Computed values

According to GGA-PBEsol, TiP in Fm-3m has a density of states within about 0.4 eV of the Fermi level of 0.629 states/eV per atom. At the GGA-PBE level, sulfur substituting for arsenic (SAs) in ZnMg3KAsO3 in Amm2, No. 38 (1 in 4) (remark: doubtful) shows a net spin moment of the cell of 0.112 μB and a largest spin moment on one atom of 0.003 μB.